{"formula": "CaTa₆C₃S₆", "sg": "C2/m, no. 12", "xc": "r2SCAN", "Fermi-level DOS projected onto Ca 3d orbitals (per eV per Ca atom)": 0.069, "Fermi-level DOS projected onto Ta 5d orbitals (per eV per Ta atom)": 0.43, "Fermi-level DOS projected onto C 2p orbitals (per eV per C atom)": 0.052, "Fermi-level DOS projected onto S 3p orbitals (per eV per S atom)": 0.12}
{"formula": "Y5Mg4Ga", "sg": "P4/mmm", "xc": "r2SCAN", "mean Bader basin volume V_Bader of Y [Å3]": 22.3, "mean Bader basin volume V_Bader of Mg [Å3]": 30.1, "mean Bader basin volume V_Bader of Ga [Å3]": 34.2}
{"formula": "ScRh7", "sg": "Fm-3m", "xc": "r2SCAN", "formation energy per atom [eV atom⁻¹]": -0.36}
{"formula": "Y₂SnSe₄", "sg": "C2/m, no. 12", "xc": "r²SCAN+rVV10", "mean Bader basin volume V_Bader of Y [Å3]": 15.4, "mean Bader basin volume V_Bader of Sn [Å3]": 24.1, "mean Bader basin volume V_Bader of Se [Å3]": 37.2}
{"formula": "Ca₂Sc₃S₆", "sg": "C2/m, no. 12", "xc": "r2SCAN", "shear modulus G [GPa]": 45.9, "Young's modulus E [GPa]": 112, "Poisson's ratio σ": 0.22, "density ρ [g cm⁻³]": 2.87, "B [GPa]": 67.0, "universal anisotropy index (5G_V/G_R + K_V/K_R − 6)": 0.36}
{"formula": "TbCo₄B", "sg": "P6/mmm, no. 191", "xc": "r2SCAN", "400–700 nm absorption cross section per volume of a sphere in water in the small-particle limit [μm²/μm³]": 15, "700–1350 nm absorption cross section per volume of a sphere in water in the small-particle limit [μm²/μm³]": 4.2}
{"formula": "Zr₄CSb₂N", "sg": "P3̄m1, no. 164", "xc": "r2SCAN", "resistivity–mean free path product along the worst axis [×10⁻¹⁶ Ω m²]": 27.7}
{"formula": "BaCaMnSe₃", "sg": "Cmcm, no. 63", "xc": "r²SCAN+rVV10", "VB1–VB2 splitting in the spin channel of the VBM [eV]": 0.00}
{"formula": "LaMgPdAg", "sg": "R3m, no. 160", "xc": "r2SCAN", "reflectance at 450 nm [%]": 38, "reflectance at 550 nm [%]": 53, "reflectance at 633 nm [%]": 63, "reflectance at 650 nm [%]": 65}
{"formula": "MnCuZnGa", "sg": "Pmmm", "xc": "r2SCAN", "mean atoms-in-molecules (AIM) charge on Mn [e]": 0.49, "mean atoms-in-molecules (AIM) charge on Cu [e]": -0.29, "mean atoms-in-molecules (AIM) charge on Zn [e]": -0.02, "mean atoms-in-molecules (AIM) charge on Ga [e]": -0.18}
{"formula": "Sc₂TaN₃", "sg": "Pnma, no. 62", "xc": "r2SCAN", "B_0 [GPa]": 263}
{"formula": "Ba₂ErBiO₆", "sg": "C2/m, no. 12", "xc": "HSE06", "remark": "4f levels left out", "computed direct band gap [eV]": 3.69, "bandgap calculated with spin–orbit coupling (SOC) [eV]": 3.68, "computed minimum vertical band gap in the presence of SOC [eV]": 3.71}
{"formula": "Ti₄BN₂", "sg": "Cmcm, no. 63", "xc": "r2SCAN", "400–700 nm absorption cross section per volume of a sphere in water in the small-particle limit [μm²/μm³]": 15, "700–1350 nm absorption cross section per volume of a sphere in water in the small-particle limit [μm²/μm³]": 5.3}
{"formula": "ZrRuSi", "sg": "Pnma, no. 62", "xc": "r2SCAN", "resistivity–mean free path product along the worst axis [×10⁻¹⁶ Ω m²]": 41.3}
{"formula": "KLiPbF₄", "sg": "P2₁/m, no. 11", "xc": "r2SCAN", "nearest-neighbour bond length d(Li–F) [angstrom]": 1.80, "nearest-neighbour bond length d(Pb–F) [angstrom]": 2.41, "nearest-neighbour bond length d(K–F) [angstrom]": 2.63}
{"formula": "NiRh2Pt", "sg": "I-4m2", "xc": "r2SCAN", "remark": "metallic, and in good metals electrons carry most of the heat", "Pugh's ductility index (B/G)": 2.10, "longitudinal sound velocity [km/s]": 5.39, "transverse sound velocity [km/s]": 2.91, "average speed of sound [km/s]": 3.25, "characteristic Debye temperature Θ [K]": 406, "minimum phonon thermal conductivity [W/(m·K)]": 1.1}
{"formula": "CsCeCl5", "sg": "C2/c", "xc": "r²SCAN+rVV10", "hole mass along the b-axis [m0]": 4.3, "effective mass of holes in the c direction [m0]": 5.3, "m_h* normal to the bc plane [m0]": 6.2}
{"formula": "Er2ZrS5", "sg": "Pnma", "xc": "r2SCAN", "Pugh's ductility index (B/G)": 1.88, "longitudinal sound velocity [km/s]": 5.12, "transverse sound velocity [km/s]": 2.85, "average speed of sound [km/s]": 3.18, "characteristic Debye temperature Θ [K]": 349, "minimum phonon thermal conductivity [W/(m·K)]": 0.82}
{"formula": "Hf₃Ni₇Si₄", "sg": "C2/m, no. 12", "xc": "r2SCAN", "second-order elastic constant C11 [GPa]": 325, "second-order elastic constant C12 [GPa]": 143, "second-order elastic constant C13 [GPa]": 111, "second-order elastic constant C22 [GPa]": 300, "second-order elastic constant C23 [GPa]": 154, "second-order elastic constant C33 [GPa]": 318}
{"formula": "CrIrAl₂", "sg": "Fm3̄m, no. 225", "xc": "r2SCAN", "mean Bader basin volume V_Bader of Cr [Å3]": 12.6, "mean Bader basin volume V_Bader of Ir [Å3]": 31.1, "mean Bader basin volume V_Bader of Al [Å3]": 5.6}
{"formula": "La6Mg22Al", "sg": "Fm-3m", "xc": "r2SCAN", "real part ε_1 of the complex permittivity for 633 nm light": -16, "imaginary part of the dielectric constant at a wavelength of 633 nm": 18}
{"formula": "PtSe₂", "sg": "Pbca, no. 61", "xc": "r²SCAN+rVV10", "formation energy per atom [eV atom⁻¹]": -0.31}
{"formula": "CsTlHfBr₆", "sg": "P3̄1c, no. 163", "xc": "r²SCAN+rVV10", "Br NQCC (absolute value) [MHz]": 108, "highest nuclear quadrupole resonance frequency of bromine [MHz]": 54.8}
{"formula": "BaBiAuTe3", "sg": "P21/m", "xc": "r²SCAN+rVV10", "computed band gap [eV]": 0.65}
{"formula": "ZrPt₅Zn₄", "sg": "P4/mmm, no. 123", "xc": "r2SCAN", "g(E_F) [per eV per atom]": 0.39}
{"formula": "ScI₂Br", "sg": "Immm, no. 71", "xc": "r²SCAN+rVV10", "nearest-neighbour bond length d(Sc–Br) [angstrom]": 2.64, "nearest-neighbour bond length d(Sc–I) [angstrom]": 2.88}
{"formula": "Sc₃TiRh₄", "sg": "P4/mmm, no. 123", "xc": "r2SCAN", "g(E_F) [per eV per atom]": 0.65}
{"formula": "Mg₃Hf₂TiN₆", "sg": "C2/m, no. 12", "xc": "r²SCAN shifted to the HSE06 gap", "long-wavelength refractive index": 2.74, "high-frequency dielectric constant": 7.48, "refractive index at 589 nm": 2.99, "long-wavelength Δn": 0.277, "double refraction for 589 nm light": 0.372, "energy at which direct absorption first reaches 1 per micrometre [eV]": 2.71}
{"formula": "Ca₆In₂NF", "sg": "Fm3̄m, no. 225", "xc": "r2SCAN", "real part ε_1 of the complex permittivity for 633 nm light": 6.5, "imaginary part of the dielectric constant at a wavelength of 633 nm": 6.4}
{"formula": "FeV(PO₄)₂(OH)₂", "sg": "P1̄, no. 2", "xc": "r²SCAN+U", "effective mass of electrons [m0]": 3.10}
{"formula": "BaLaCuS₃", "sg": "Pnma, no. 62", "xc": "r²SCAN+rVV10", "E_above_hull [meV/atom]": 75, "E_coh per atom [eV atom⁻¹]": 5.25, "density ρ [g cm⁻³]": 4.65}
{"formula": "Cu₂Ge", "sg": "P4/nmm, no. 129", "xc": "r2SCAN", "nearest-neighbour bond length d(Cu–Ge) [angstrom]": 2.42, "Cu–Cu nearest-neighbor distance [angstrom]": 2.56}